First-principles data

| crystal | case | functional | remark | result |
|---|---|---|---|---|
| Al on Si's site in a stack of amorphous SiO2 between TaN(001) electrodes with 4.0 more O per nm² | 2.4 Å from the electrode's outer plane at interface 1, at a site bonded to 4 O, 8.0×10¹³ per cm² | r²SCAN | one site in one model; the defect moves or rebonds away from this site; includes another atom's leaving its site | number of electrons transferred from the defect to the electrode (Bader) -0.26; shortest bond length of the Al atom, to O 1.7 Å; Bader charge on Al 2.61 e |
| an O vacancy in a stack of monoclinic HfO2(001) between TaN(001) electrodes | 2.0 Å from the electrode's outer plane at interface 1, at a site bonded to 2 Hf + 1 Ta, 7.5×10¹³ per cm² | GGA-PBEsol | one site in one model; the defect moves or rebonds away from this site | number of electrons transferred from the defect to the electrode (Bader) 1.20 |
| N replacing O in amorphous Al2O3 between molybdenum (110) electrodes | 1.1 Å from the electrode's outer plane at interface 1, at a site bonded to 1 Al + 3 Mo, 8.9×10¹³ per cm² | r²SCAN | one site in one model | number of electrons transferred from the defect to the electrode (Bader) -0.26; shortest bond length of the N atom, to Al 1.84 Å; Bader charge on N -1.60 e |
| substitutional Y_Si in the a-SiO2-based stack between Mo(110) electrodes, O excess 1.8 nm⁻² | 3.9 Å from the electrode's outer plane at interface 1, in the amorphous SiO2, at a site bonded to 4 O, 8.9×10¹³ per cm² | r²SCAN | one site in one model; the defect moves or rebonds away from this site | number of electrons transferred from the defect to the electrode (Bader) -0.42; shortest bond length of the Y atom, to O 2.09 Å; Bader charge on Y 2.27 e |
| Ru on Al's site in a stack of amorphous Al2O3 between Ru(0001) electrodes | 2.0 Å from the electrode's outer plane at interface 1, at a site bonded to 3 O + 2 Ru, 10.5×10¹³ per cm² | GGA-PBEsol | one site in one model | number of electrons transferred from the defect to the electrode (Bader) -0.74; Bader charge on Ru 0.64 e |
| oxygen vacancy in a stack of a-Al2O3 between two TaN(001) electrodes | 1.9 Å from the electrode's outer plane at interface 1, at a site bonded to 2 Al + 1 Ta, 8.0×10¹³ per cm² | HSE | one site in one model; unstable Bader basins | number of electrons transferred from the defect to the electrode (Bader) 0.73 |
| C on O's site in a stack of monoclinic ZrO2(010) between TiN(001) electrodes | 3.1 Å from the electrode's outer plane at interface 1, in the monoclinic ZrO2, at a site bonded to 1 Ti + 2 Zr, 9.2×10¹³ per cm² | HSE | one site in one model; the defect moves or rebonds away from this site | number of electrons transferred from the defect to the electrode (Bader) -0.61; Bader charge on C -1.85 e |
| single missing O atom in a stack of amorphous HfO2 between two W(110) electrodes | 1.2 Å from the electrode's outer plane at interface 1, at a site bonded to 1 Hf + 3 W, 8.8×10¹³ per cm² | LAK | one site in one model | number of electrons transferred from the defect to the electrode (Bader) 1.06 |
| interstitial oxygen in a stack of amorphous HfO2 sandwiched between Ru(0001) electrodes | 2.2 Å from the electrode's outer plane at interface 1, 10.5×10¹³ per cm² | LAK | one site in one model | number of electrons transferred from the defect to the electrode (Bader) -0.98; Bader charge on O -1.33 e |
| O vacancy in a stack of orthorhombic Hf0.5Zr0.5O2 between TiN(111) electrodes | 3.6 Å from the electrode's outer plane at interface 2, in the orthorhombic Hf0.5Zr0.5O2, at a site bonded to 2 Hf + 1 Zr, 6.3×10¹³ per cm² | HSE | one site in one model; includes a false magnetism of the electrode | number of electrons transferred from the defect to the electrode (Bader) 0.04; shortest distance d(Hf–Zr) across the vacancy site 3.44 Å |
| interstitial O in a stack of amorphous SiO2 between Ru(0001) electrodes with 1.1 more O per nm² | 1.2 Å from the electrode's outer plane at interface 1, 10.5×10¹³ per cm² | r²SCAN | one site in one model; only metastable here | number of electrons transferred from the defect to the electrode (Bader) -0.90; Bader charge on O -0.91 e; shortest bond length of the O atom, to Ru 1.98 Å |
| interstitial N in a stack of amorphous HfO2 between TiN(001) electrodes with 5.2 more O per nm² | 1.2 Å from the electrode's outer plane at interface 1, 8.6×10¹³ per cm² | GGA-PBEsol | one site in one model; includes another atom's leaving its site | number of electrons transferred from the defect to the electrode (Bader) -1.22; Bader charge on N -0.87 e |
| C-substituted O site in an a-Al2O3 layer stack contacted by TiN(001) electrodes | 2.1 Å from the electrode's outer plane at interface 1, at a site bonded to 3 Al + 1 Ti, 8.6×10¹³ per cm² | HSE | one site in one model | number of electrons transferred from the defect to the electrode (Bader) -0.85; Bader charge on C -2.48 e |
| Cl-for-O substitution in the W(110)/a-Al2O3/W(110) stack (excess O: 6.2 nm⁻²) | 1.8 Å from the electrode's outer plane at interface 1, at a site bonded to 1 Al + 3 W, 8.8×10¹³ per cm² | GGA-PBEsol | one site in one model; the defect moves or rebonds away from this site | number of electrons transferred from the defect to the electrode (Bader) 0.60; Bader charge on Cl -0.69 e |
| N-for-O substitution in the W(110)/a-SiO2/W(110) stack (excess O: 1.8 nm⁻²) | 1.3 Å from the electrode's outer plane at interface 1, at a site bonded to 1 Si + 2 W, 8.8×10¹³ per cm² | LAK | one site in one model; unstable Bader basins | number of electrons transferred from the defect to the electrode (Bader) -0.42; Bader charge on N -1.90 e |
| H_O in a stack of (001)-oriented m-HfO2 between (001)-oriented TaC electrodes | 1.9 Å from the electrode's outer plane at interface 1, at a site bonded to 2 Hf + 1 Ta, 7.5×10¹³ per cm² | r²SCAN | one site in one model; includes another atom's leaving its site | number of electrons transferred from the defect to the electrode (Bader) 0.43; shortest bond length of the H atom, to Hf 1.99 Å; Bader charge on H -0.62 e |
| interstitial hydrogen in a stack of amorphous Al2O3 sandwiched between Pt(111) electrodes | 1.1 Å from the electrode's outer plane at interface 1, 9.9×10¹³ per cm² | HSE | one site in one model; run without spin | number of electrons transferred from the defect to the electrode (Bader) -0.01; Bader charge on H 0.01 e |
| an O vacancy in a stack of monoclinic HfO2(010) between Mo(110) electrodes | 4.0 Å from the electrode's outer plane at interface 1, in the monoclinic HfO2, at a site bonded to 4 Hf, 9.4×10¹³ per cm² | r²SCAN | one site in one model | number of electrons transferred from the defect to the electrode (Bader) -0.01; smallest Hf-Hf separation across the vacancy 3.29 Å |
| La on Hf's site in a stack of monoclinic HfO2(001) between Ti3AlC(001) electrodes | 2.8 Å from the electrode's outer plane at interface 1, at a site bonded to 6 O, 7.5×10¹³ per cm² | r²SCAN | one site in one model | number of electrons transferred from the defect to the electrode (Bader) -0.06; shortest bond length of the La atom, to O 2.28 Å; Bader charge on La 2.05 e |
| C_O in the TiN(001)/a-SiO2/TiN(001) stack with 1.7 excess O per nm² | 2.7 Å from the electrode's outer plane at interface 1, at a site bonded to 2 Si + 1 Ti, 8.6×10¹³ per cm² | GGA-PBEsol | one site in one model; the defect moves or rebonds away from this site; includes another atom's leaving its site | number of electrons transferred from the defect to the electrode (Bader) -0.90; Bader charge on C -2.66 e |
| O vacancy in a stack of orthorhombic Hf0.5Zr0.5O2 between W(001) electrodes with 6.0 more O per nm² | 8.9 Å from the electrode's outer plane at interface 2, in the orthorhombic Hf0.5Zr0.5O2, at a site bonded to 2 Hf + 1 Zr, 7.5×10¹³ per cm² | HSE | one site in one model | number of electrons transferred from the defect to the electrode (Bader) 0.85; shortest distance d(Zr–Hf) across the vacancy site 3.89 Å |